HfSbTe (C2/m), neutral Te vacancy, 30-atom cell by DFT-HSE06 => density of states N(E) averaged over approximately EF ± 0.4 eV 0.172 states/eV per atom
trigonal Hf5TiC3N3 (P3m1), Si substituting for C (SiC) (site 1 of 3), on 1 of 9 sublattice sites by optPBE-vdW => density of states N(E) averaged over approximately EF ± 0.4 eV 0.268 states/eV per atom
ZrNb2MoS8 (P3m1), neutral Mo-on-S antisite (site 4 of 8), 36-atom cell by DFT-HSE06 (remark: doubtful: a label or description may not fit the structure that was computed) => density of states N(E) averaged over approximately EF ± 0.4 eV 0.218 states/eV per atom, spin polarization near EF 29.90 %, net μ_spin per cell 1.52 μ_B, maximum site-projected spin moment 1.990 μ_B
tetragonal MnAu2Al (P4/mmm) by DFT-r2SCAN (remark: not the ground state) => density of states N(E) averaged over approximately EF ± 0.4 eV 0.366 states/eV per atom, spin polarization near EF -27.85 %, maximum site-projected spin moment 4.236 μ_B